## tetragonal SmB5P (No. 99)
GGA-PBE results
DOS near EF (about ±0.2 eV): 1.082 states/eV per atom
spin polarisation near the Fermi level: 76.48 %
max. atomic spin moment ms: 5.515 μB

## monoclinic SnReSe4 (No. 10)
revTPSS results
DOS near EF (about ±0.2 eV): 0.535 states/eV per atom
spin polarisation near the Fermi level: 22.47 %
max. atomic spin moment ms: 1.003 μB

## orthorhombic CoCdB2 (No. 38), pressure: 7.5 GPa
DFT-LDA results
DOS near EF (about ±0.2 eV): 0.511 states/eV per atom
mean carrier speed at the Fermi energy: 3.085 10⁵ m/s

## tetragonal Hf4ZrN5 (No. 139)
GGA-PBEsol results
DOS near EF (about ±0.2 eV): 0.304 states/eV per atom

## CSi3 (P3m1)
rSCAN results
DOS near EF (about ±0.2 eV): 0.168 states/eV per atom
mean carrier speed at the Fermi energy: 4.854 10⁵ m/s

## BC8 Ge
GGA-PBE results
DOS near EF (about ±0.2 eV): 0.198 states/eV per atom

## monoclinic BaSr3Pb4 (No. 8)
GGA-PBE results
DOS near EF (about ±0.2 eV): 0.459 states/eV per atom

## alpha-Ti, ε_biax = -2.4% in the (10-10) plane
GGA-PBEsol results
DOS near EF (about ±0.2 eV): 1.103 states/eV per atom
mean carrier speed at the Fermi energy: 2.588 10⁵ m/s